Computed values

C18H14N2O5 (No. 36); r2SCAN+rVV10; electron effective mass m_n* (density of states) 3.9 mₑ; effective density of states in the conduction band at 300 K 2e+20 cm⁻³; energy separation to the next conduction band 0.14 eV; m_h* 46 mₑ; density-of-states mass m_d* for holes 16 mₑ; valence-band effective DOS at 300 K 1.5e+21 cm⁻³
Li3NbO4 (I4/mmm); r2SCAN; electron effective mass m_n* (density of states) 1.4 mₑ; effective density of states in the conduction band at 300 K 4.3e+19 cm⁻³; energy separation to the next conduction band 2.12 eV; m_h* 2.0 mₑ; density-of-states mass m_d* for holes 7.2 mₑ; valence-band effective DOS at 300 K 4.8e+20 cm⁻³